Simulation summary

According to hybrid DFT (HSE06), PtSiP2 [P-4m2] (remark: doubtful: it includes the strain energy of another functional's geometry) has an E_f of -0.4 eV per atom. At the DFT-PBEsol level, GaAgZr2 [P4/mmm] shows an E_f of -0.4 eV per atom. According to DFT (r2SCAN), Ir7Ru [Fm-3m] has an E_f of 0.0 eV per atom. According to DFT-PBEsol, BiIn2LaTeS3 [Pm] has an E_f of -0.8 eV per atom. According to DFT-PBEsol, Ag2Au3Sr [P6/mmm] has an E_f of -0.4 eV per atom. At the DFT (r2SCAN) level, Li5NCl2 [Immm] shows an E_f of -1.3 eV per atom. According to MACE-MPA-0 (machine-learned potential), InGa3AsBi3 [Amm2] has an E_f of -0.1 eV per atom. According to r2SCAN+rVV10, ZrMoSeTe3 [P3m1] has an E_f of -0.7 eV per atom. According to DFT (r2SCAN), Sn4PbGeS2Te4 [Cm] has an E_f of -0.3 eV per atom. At the DFT (r2SCAN) level, TiLaAs [P4/nmm] shows an E_f of -1.1 eV per atom. According to DFT (LDA), Nb2TaZrN4 [P4mm] (remark: doubtful: it includes the strain energy of another functional's geometry) has an E_f of -1.8 eV per atom. According to DFT (r2SCAN), Zr2HfCN2 [Imm2] has an E_f of -1.7 eV per atom. According to PET-OMat-S (machine-learned potential), Al3Au4 [I4/mmm] has an E_f of -0.4 eV per atom. At the rVV10 level, HSbS2 [C2/m] shows an E_f of -0.3 eV per atom. According to WC, B2Si3GeP2 [C2] has an E_f of -0.1 eV per atom. At the HSE06+D3(BJ) level, Ta2CSe2 [R-3m] shows an E_f of -0.9 eV per atom. According to hybrid DFT (HSE06), Hg4Ce3Sr [Im-3m] (remark: doubtful: it includes the strain energy of another functional's geometry) has an E_f of -0.7 eV per atom. At the DFT (r2SCAN) level, TaWV2C4 [P2/m] shows an E_f of -0.4 eV per atom. According to PET-OMAD-S (machine-learned potential), Cd4MgAgLa [P4/mmm] has an E_f of -0.1 eV per atom. According to DFT (r2SCAN), CoLaP [I4_1md] (remark: doubtful: a missing or small moment may come from starting with too little spin, or none) has an E_f of -1.0 eV per atom. According to MACE-MPA-0 (machine-learned potential), Pd5Co4 [I4/mmm] has an E_f of 0.1 eV per atom. At the WC level, Zn2CdMgS4 [I-42m] (remark: doubtful: it includes the strain energy of another functional's geometry) shows an E_f of -0.9 eV per atom. At the DFT-PBEsol level, MgV2S4 [C2/m] shows an E_f of -1.2 eV per atom. At the hybrid DFT (HSE06) level, ZrBaP2O8 [P-3m1] shows an E_f of -3.0 eV per atom.